{"compound": "4H-SiC", "space_group": "P63mc", "system": "P on C's site next to a vacancy of Si, on the hexagonal site of Si and the quasi-cubic site of C, net spin 1 μB at charge 0 and 0 μB at charge -1", "method": "HISS", "remark": "the same atoms are lower as another defect; the spin is unsure; it has rearranged away from the named sites; one charge would lose its carrier to a band; such values missed their lab check", "Franck–Condon relaxation energy in charge state 0 after a vertical transition from charge state -1 [eV]": 2.17}